First-principles data

1. gas-phase transfer of the allyl ligand from CpNi(allyl) to SiCl(CH3)3, yielding CpNiCl and Si(CH2CHCH2)(CH3)3: transition-state theory with Eckart tunneling on PBE0-D3(BJ)//ωB97X-D3(BJ) (remark: not checked against measurements; needs a change of spin, so may be far slower; a path in another spin may be far faster) log10 of the triplet-channel high-pressure limiting rate coefficient in cm³ molecule⁻¹ s⁻¹ at 100 °C -34.6, log10 of the triplet-channel high-pressure limiting rate coefficient in cm³ molecule⁻¹ s⁻¹ at 200 °C -30.4, log10 of the triplet-channel high-pressure limiting rate coefficient in cm³ molecule⁻¹ s⁻¹ at 300 °C -27.6, log10 of the triplet-channel high-pressure limiting rate coefficient in cm³ molecule⁻¹ s⁻¹ at 400 °C -25.7
2. cleavage reaction N2H4(a) → 2 NH2(a) on the CH2CHCHCH2-covered Mo(110) facet (1.8 CH2CHCHCH2 per square nanometre), lateral cell area: 1.12 nm²: r2SCAN+rVV10//rev-vdW-DF2 (remark: not checked against measurements; the layer has a lower arrangement that the search missed) reaction energy with each species adsorbed separately -3.30 eV
3. Ru/o-ZrO2/Ru stack in short circuit ((111)-oriented Pca2_1 film, (0001)-oriented metal), 6 cation planes thick, hcp Ru strained to fit the film, abrupt single-domain model, polarization counted from cubic fluorite, with 1/2 F added for each outermost cation at its top interface: TASK on r2SCAN+rVV10 geometries (remark: not checked against measurements; rough, as the potential in the film isn't linear; such voltages were far off in lab checks, mostly with the wrong sign) top-minus-bottom electron barrier asymmetry at D = 0, expressed as a voltage -0.05 V
4. amorphous InGaZnO4 with 6.9 OH per nm², band of the Hf-O stretch of OH bonded to Hf and In (mixed with the bend of OH bonded to Ga and In; one mode per cell) at the reacting site before the step O-H* + O-HfCl3* → (O)2HfCl2* + HCl (earlier: HfCl4 binds at O-H and loses Cl as HCl), 1.2 nm² cell: rev-vdW-DF2 (remark: such values missed their lab check in r2SCAN+rVV10; one small patch, and a learned potential made the glass) ν̃_harm 511 1/cm
5. amorphous SiO2 bearing 1.4 free OH groups per nm², ligand transfer O* + WOF4 → O-WOF3* + F*, which hands F to a top Si atom (originally bonded to 4 O), A = 1.45 nm² per surface cell: ωB97M-V//r2SCAN+rVV10 (remark: not checked against measurements; one patch of a glass that a learned potential made; the site is in a strained three-membered ring; the surface is metastable, as it has a lower form) binding energy of the reactant on the surface before reaction (negative if bound) -1.11 eV, energy of the product relative to the separated reactants -2.05 eV, reaction energy from the separated reactants to the product, at the best site found -2.16 eV
6. heavily zirconium-doped GaAs (F-43m, 1.4×10²¹ dopant atoms/cm³ on 6.25% of the gallium sites), neutral dopants in a periodic supercell, undoped r2SCAN lattice parameters, without SOC: HSE06 on r2SCAN geometries (remark: not checked against measurements) rms electron–defect scattering matrix element of the dopant multiplied by supercell volume Ω, for q = 1.11 Å⁻¹ at 0.41 eV from the conduction band edge 73 eV Å³
7. fluorinated monoclinic HfO2(-111), with 18.3 F per nm², then modified (O replaced by 2 F: 2.3 per nm²), recoil ejection of HfF from the surface, outward-normal kick to HfF (4× Hf-F, 1× Hf-O surface bonds, Hf at −2.01 Å relative to the highest atom), 1.31 nm² cell area, 0 K, one trajectory, 11.92 eV recoil, fragment comprising the kicked atoms and ligands that remained bound to them, less any that dissociated: r2SCAN molecular dynamics greatest force pulling the departing fragment back 7.86 eV/Å, height of the departing fragment above its starting position at the greatest restoring force 0.92 angstrom
8. halite-structure MgO with 2 Ga at Mg sites plus 1 Mg vacancy, 16 formula units per cell, lowest-energy arrangement found, stress-free, space group I4/mmm, pseudocubic axes with a ≤ b ≤ c, single domain at 0 K, clamped strain: GGA-PBEsol (remark: not checked against measurements; r2SCAN+rVV10 misses the rise in permittivity seen in real (Be,Mg)O films) relative permittivity ε_r in the c direction from the D–E chord between ±1 MV/cm 15.7, field-induced polarization at 1 MV/cm along the c axis 1.30 μC/cm², energy-storage density W at E = 1 MV/cm (E ∥ c) 0.65 J/cm³
9. Ag adatom on monolayer MoS2, biaxial tensile strain ε = 3%, single-adatom limit: transition-state theory on HSE06//r2SCAN+rVV10 with r2SCAN+rVV10's prefactor (remark: the same calculation in r2SCAN+rVV10 missed its lab check on barriers; only a scale, as the barrier is under 3 kT) site-to-site jump frequency per path along the easiest direction at 100 °C 9.1e+10 s⁻¹, site-to-site jump frequency per path along the easiest direction at 250 °C 2e+11 s⁻¹, site-to-site jump frequency per path along the easiest direction at 400 °C 3.1e+11 s⁻¹
10. monoclinic ZrO2 (P21/c), Y on Zr's site, net spin 1 μB at charge 0 and 0 μB at charge -1: HSE (remark: the same atoms are lower as another defect; the host itself traps this carrier about as well) charge-state transition level (0/-1) referenced to the VBM 0.52 eV, charge-state transition level (0/-1) under the CBM 4.77 eV
11. HfB2 (P6/mmm), (0001) surface, AlB2-type structure, 17.4 Å slab, relaxed in the 1×1 cell, cut between atomic planes 1.74 Å apart, with B outermost on one side and Hf on the other: r²SCAN (remark: r2SCAN probably overstates the clean faces' magnetism) WF (on the side cut with B outermost) 6.21 eV, WF (on the side cut with Hf outermost) 4.38 eV
12. Al(CH3)2 adsorbed on Al-terminated RuAl(100) precovered with 1.9 PF3 per nm², 1.07 nm² cell: optB88-vdW//rev-vdW-DF2 (remark: the same calculation in rev-vdW-DF2 missed its lab check on clean surfaces) formation energy referenced to solid Al and gas-phase CH4 and H2 0.18 eV, change in E_ads with respect to the pristine surface (positive = less strongly bound) -0.51 eV